Calculated properties

- rhombohedral Ta2CSb2 [R-3m]: r2SCAN+rVV10 unscreened free-carrier plasma energy ħω_p 5.26 eV, lowest unscreened intraband plasma energy over electric-field directions 1.11 eV, lowest plasmon energy 18.85 eV, opaque-surface solar absorptance α_sol 42 %, visible transmittance T_vis at a film thickness of 10 nm 22 %, hyperbolic bandwidth 0.33 eV
- trigonal FrFeCr2O8 [P-3]: r2SCAN+U computed band gap 2.29 eV
- cubic LaNiSi [P2_13]: r2SCAN 3p orbital population per Si atom (occupied states) 3.0, centre of gravity of the occupied Si 3p states with respect to the Fermi energy -2.93 eV
- tetragonal MoSi [P4/nmm]: r2SCAN second-order elastic constant C11 361 GPa, second-order elastic constant C12 147 GPa, second-order elastic constant C13 169 GPa, second-order elastic constant C33 425 GPa, second-order elastic constant C44 203 GPa, second-order elastic constant C66 199 GPa